{"formula": "bare TiN(100) versus amorphous SiO2 with 4.1 OH per nm²", "case": "initial uptake of HfCl4 with no inhibitor, 10 Pa precursor partial pressure", "xc": "transition-state theory on r2SCAN+rVV10 (no better than guessing on published processes)", "remark": "this method missed its lab check on sticking probabilities; first steps on ideal surfaces, not a film's selectivity; one patch of a glass that a learned potential made; the slab has a lower form; this approach missed its lab check on selectivity; uptake on TiN(100) may be too high", "decimal log of the ratio of uptake rates on TiN(100) and on SiO2 at 150 °C": 0.0, "decimal log of the ratio of uptake rates on TiN(100) and on SiO2 at 250 °C": 0.0, "decimal log of the ratio of uptake rates on TiN(100) and on SiO2 at 350 °C": 0.0}